First-principles data

ωB97X-D3(BJ) predicts that the gas-phase reaction MoO2F2 + H2O2 → MoO2(OOH)F + HF has a length of the reacting Mo–F bond in the first reactant of 1.84 angstrom, a MBO(Mo–F) for the reacting bond in the first reactant of 0.82, a first reactant's Hirshfeld charge on molybdenum of 1.10 e, a H–O bond length (reacting bond, second reactant) of 0.97 angstrom and a Mayer bond order in reactant 2 of the H–O bond involved in the reaction of 0.98.